- Si on C's site near the interface of nitrided SiO2 on 4H-SiC(11-20), 3.8 Å into the 4H-SiC from interface 2, at a site bonded to 4 Si: DFT-r2SCAN (remark: one site in one model; the same calculation in HSE06 missed its lab check) transition level above valence band of 4H-SiC (+1/0) 0.17 eV